| Compound | Space group | Case | Functional | Remark | Compression modulus [GPa] | experimental value |
|---|---|---|---|---|---|---|
| rhombohedral GaAl₆P₇ | R3m, rhombohedral | - | MACE-MPA-0+D3(BJ) (machine-learned potential) | - | 99 | - |
| cubic Pt₃Al | Pm-3m, cubic | - | GGA-PBEsol | - | 255 | - |
| W4SSe6Te | Cm | - | PET-OMat-S+D3(BJ) (machine-learned potential) | - | 55 | - |
| ferrite (Fe) | - | - | GGA-PBE | - | 200 | bulk modulus = 170 GPa (293 K) |
| trigonal HfZrTiN₃ | P3m1, trigonal | - | PET-OMat-S (machine-learned potential) | - | 244 | - |
| cubic V₆AuSi | Pm-3, cubic | - | MACE-MPA-0 (machine-learned potential) | - | 160 | - |
| monoclinic Ga₂Al₂NP₃ | Cm, monoclinic | - | GFN1-xTB (tight binding) | - | 73 | - |
| rhombohedral BiSb | R3m, rhombohedral | - | LDA | - | 46 | - |
| monoclinic Sc₄GaN₅ | C2/m, monoclinic | - | PET-MAD-S 1.6 (machine-learned potential) | - | 203 | - |
| monoclinic La₂YScO₆ | Pm, monoclinic | - | SevenNet-l3i5 (machine-learned potential) | - | 50 | - |
| rock-salt NiO | - | - | PBE+U | not the ground state | 182 | bulk modulus = 199 GPa (bunsenite, 298 K, isothermal) |
| trigonal SiSSe | P3m1, trigonal | on the lattice of GeSSe | PET-OMat-S+D3(BJ) (machine-learned potential) | - | 17 | - |
| rhombohedral LaGaIn₂O₆ | R3, rhombohedral | - | GGA-PBE | - | 133 | - |
| tetragonal YSc₂AlN₄ | I4/mmm, tetragonal | - | PET-OMAD-S (machine-learned potential) | - | 195 | - |
| orthorhombic TaNbN₂ | Imm2, orthorhombic | - | GGA-PBE | - | 326 | - |
| wurtzite InN | - | - | PBE+D3(BJ) | - | 128 | bulk modulus = 140 GPa (wurtzite, X-ray) |
| trigonal BAlAsBi | P3m1, trigonal | - | SevenNet-l3i5 (machine-learned potential) | - | 51 | - |
| MgMnS2 | P-4m2 | - | SevenNet-0+D3(BJ) (machine-learned potential) | - | 59 | - |
| rhombohedral SnGe | R-3m, rhombohedral | - | GGA-PBE | - | 42 | - |
| cubic CsSnBr₃ | Pm-3m, cubic | - | MACE-MPA-0 (machine-learned potential) | - | 19 | - |
| tetragonal Ag₂CdSiSe₄ | I-4, tetragonal | - | MACE-MPA-0 (machine-learned potential) | - | 44 | - |
| tetragonal LaHgAl₃ | I4mm, tetragonal | - | r²SCAN | - | 77 | - |
| monoclinic Hf₃TaTi₄Si₈ | Pm, monoclinic | - | PET-OMat-S (machine-learned potential) | - | 153 | - |
| CuAu-ordered InGaP₂ | - | - | PET-OMAD-S (machine-learned potential) | - | 71 | - |